Simulation summary

Q: What does DFT (r2SCAN) give for B3Os2 (space group P63/mmc, no. 194)?
A: The volume is 9.6 Å³ per atom.